DFT results

Task: estimate the r2SCAN+SOC result for neutral V_Ag in BaSrAg2Zn2 (P-3m1) (relative to the pure elements, supercell of 24 atoms).
Answer: energy of formation 0.80 eV